clean W(110), reaction HfCl4 → HfCl3* + Cl* at a full inhibitor layer of imidazole (bound by imidazole → C3H3N2* + ½ H2; 6.1 per nm²), 10 Pa gas pressure, 1.48 nm² cell
functional: transition-state theory on optB88-vdW//r2SCAN+rVV10
remark: not checked against measurements; the inhibitors move aside, over an unknown barrier; the product can fall back, so it assumes a further step that takes 1 s; with estimated vibrations
base-10 logarithm of the per-site net rate in s⁻¹ at 150 °C, assuming no competing reactions: -21.9
base-10 logarithm of the per-site net rate in s⁻¹ at 250 °C, assuming no competing reactions: -20.4
base-10 logarithm of the per-site net rate in s⁻¹ at 350 °C, assuming no competing reactions: -19.3